DFT results

* C15H7N3S2 (P21/m): HSE06 computed direct gap E_g^dir 2.45 eV, computed E_g (with SOC) 2.44 eV
* tetragonal Ba3Cu2O6 (I4/mmm): HSE06 computed direct gap E_g^dir 1.17 eV
* orthorhombic Cs2ZnSn3Se8 (P212121): r²SCAN+rVV10 computed direct gap E_g^dir 1.51 eV, computed E_g (with SOC) 1.44 eV [expt.: band gap = 2.12 eV (orthorhombic)]
* InZr2(PO4)3 (R-3c): HSE06 computed direct gap E_g^dir 5.15 eV, computed E_g (with SOC) 5.15 eV
* triclinic K2Mo4O13 (P-1): HSE06 computed direct gap E_g^dir 4.62 eV, computed E_g (with SOC) 4.57 eV
* monoclinic Sn3GeO5 (P21): HSE06 computed direct gap E_g^dir 2.64 eV, computed E_g (with SOC) 2.30 eV, computed direct band gap with SOC 2.61 eV
* triclinic C7H6Cl2N2S (P-1): HSE06 computed direct gap E_g^dir 4.28 eV, computed E_g (with SOC) 4.17 eV
* monoclinic CuMgV2O7 (P2/c): HSE06 computed direct gap E_g^dir 3.52 eV
* triclinic AgTeS (P1): HSE06 computed direct gap E_g^dir 1.01 eV, computed E_g (with SOC) 0.78 eV, computed direct band gap with SOC 1.03 eV
* C7H6NNaO3S2 (P212121): r²SCAN+rVV10 computed direct gap E_g^dir 2.69 eV
* triclinic AcBN2 (P-1): r2SCAN computed direct gap E_g^dir 2.56 eV, computed E_g (with SOC) 2.41 eV
* cubic potassium hexachlorotechnetate(IV) (K2TcCl6) (Fm-3m): r²SCAN+rVV10 computed direct gap E_g^dir 2.08 eV
* rhombohedral TlV(SO4)2 (R-3): HSE06 computed direct gap E_g^dir 3.48 eV, computed E_g (with SOC) 3.32 eV
* orthorhombic CeMg2TiN4 (Pmn21): HSE06 computed direct gap E_g^dir 2.76 eV, computed E_g (with SOC) 2.70 eV
* triclinic PdPaF6 (P-1): HSE06 computed direct gap E_g^dir 2.01 eV
* monoclinic dimagnesium tricarbide (Mg2C3) (C2/m): HSE06 computed direct gap E_g^dir 3.10 eV, computed E_g (with SOC) 2.30 eV